Simulation summary

r2SCAN run on c-Si, interstitial H, spin state with total moment 0 μB for defect charge +1 and 1 μB for defect charge 0 (remark: one charge is never the lowest (negative U); such barriers missed their lab check, and real ones can be far lower) finished: Marcus barrier for conduction-band electron capture by the +1 charge state = 0.11 eV, Eb,p (classical, CC diagram, q = 0 before capture) = 2.37 eV, hole capture barrier from Marcus theory (initial charge state 0) = 2.48 eV
DD-r2SCAN run on α-Al2O3 (R-3c), vacancy of O, net spin 0 μB at charge +2 and 1 μB at charge +1 (remark: such barriers missed their lab check, and real ones can be far lower) finished: Marcus barrier for conduction-band electron capture by the +2 charge state = 2.43 eV, Eb,p (classical, CC diagram, q = +1 before capture) = 1.40 eV, hole capture barrier from Marcus theory (initial charge state +1) = 1.30 eV
DD-r2SCAN run on monoclinic HfO2 (P2_1/c), defect pair of a Nb-on-Hf substitution and an O vacancy, at the O site with 3 Hf neighbors (average distance 2.08 Å), spin moment 0 μB in the +3 charge state and 1 μB in the +2 charge state (remark: the pair isn't bound at some charges; such barriers missed their lab check, and real ones can be far lower) finished: Marcus barrier for conduction-band electron capture by the +3 charge state = 0.87 eV
HISS run on wurtzite GaN (P63mc), Sc on Ga's site next to a vacancy of N, net spin 0 μB at charge +3 and 1 μB at charge +2, in a metastable form at charge +2 (remark: the pair isn't bound at some charges; one vibration describes it poorly; such barriers missed their lab check, and real ones can be far lower) finished: Marcus barrier for conduction-band electron capture by the +3 charge state = 0.94 eV, Eb,p (classical, CC diagram, q = +2 before capture) = 0.02 eV, hole capture barrier from Marcus theory (initial charge state +2) = 0.01 eV
r2SCAN run on zinc-blende SiGe, defect pair of a Ge vacancy and interstitial F, ordered alloy, total magnetic moment 0 μB for q = +1 and 1 μB for q = 0 (remark: the same atoms are lower as another defect; one charge is never the lowest (negative U); one charge would lose its carrier to a band; such barriers missed their lab check, and real ones can be far lower) finished: Marcus barrier for conduction-band electron capture by the +1 charge state = 0.97 eV, Eb,p (classical, CC diagram, q = 0 before capture) = 0.04 eV, hole capture barrier from Marcus theory (initial charge state 0) = 0.04 eV
HISS run on β-Ga2O3 (C2/m), Li on Ga's site, on the Ga site with 4 O neighbours at a mean 1.84 Å, net spin 3 μB at charge +1 and 2 μB at charge 0, in a metastable form at charge 0 (remark: the spin is unsure; such barriers missed their lab check, and real ones can be far lower) finished: Marcus barrier for conduction-band electron capture by the +1 charge state = 0.85 eV
HISS run on 4H-SiC (P63mc), Au on Si's site, on the hexagonal site of Si, net spin 3 μB at charge 0 and 2 μB at charge -1 (remark: such barriers missed their lab check, and real ones can be far lower) finished: Marcus barrier for conduction-band electron capture by the 0 charge state = 2.12 eV, Eb,p (classical, CC diagram, q = -1 before capture) = 2.32 eV, hole capture barrier from Marcus theory (initial charge state -1) = 2.10 eV
HISS run on baddeleyite (ZrO2), Hg-on-Zr substitution, net spin moment: 0 μB for charge 0, 1 μB for charge -1, metastable defect configuration for charge 0 (remark: a lower electronic state was found; one charge is never the lowest (negative U); the carrier changes its orbital on the way; the host also self-traps holes; such barriers missed their lab check, and real ones can be far lower) finished: hole capture barrier from Marcus theory (initial charge state -1) = 0.02 eV